Task: estimate the r2SCAN meta-GGA result for Au8Ag2Ca (C2/m).
Answer: ε″ (interband, 0.5 eV) 97, ε″ (interband, 0.75 eV) 65, ε″ (interband, 1 eV) 45, ε″ (interband, 1.25 eV) 30, ε″ (interband, 1.5 eV) 18 and ε″ (interband, 2 eV) 7.5

Q: What does r2SCAN meta-GGA give for Ti3SbN (C2/m)?
A: The ε″ (interband, 3 eV) is 14 and the ε″ (interband, 5 eV) is 9.7.

Q: What does r2SCAN meta-GGA give for Nb2IrPd (P4/mmm)?
A: The ε″ (interband, 3 eV) is 21 and the ε″ (interband, 5 eV) is 14.

Q: What does r2SCAN meta-GGA give for La3GaGe (Pmmn)?
A: The ε″ (interband, 3 eV) is 9.8 and the ε″ (interband, 5 eV) is 8.8.